Calculated properties

r2SCAN+U+rVV10 gives V3SCl7 (space group #8) an energy of formation of -1.40 eV/atom.
r²SCAN gives LaNi2AsN (space group #63) an energy of formation of -0.83 eV/atom.
r²SCAN predicts that ThSiSe (space group I4/mmm) has an energy of formation of -1.35 eV/atom.
r2SCAN+rVV10 predicts that a random alloy of WS0.5Se1.5 (space group P63/mmc) has an energy of formation of -0.69 eV/atom.